Computed values

- amorphous In-Ga-Zn oxide (In:Ga:Zn = 5:1:6), In atom (bonded to 5 O; to 6 O without the defect; 3.91 Å from the defect) at interstitial H (charge -1; as a hydroxyl; nearest metals Zn at 2.3 Å, Zn at 2.4 Å, Zn at 2.5 Å, In at 2.5 Å and Zn at 2.8 Å): HSE06 on r2SCAN geometries (remark: such values missed their lab check, which had only other elements; a learned potential made the glass; it may ionize in a larger cell; metals trap two of the electrons, and in HSE06 such forms are almost never as stable as charge +1; the sign means little, as η is near 1) C_Q (e²qQ/h) of ¹¹⁵In 161 MHz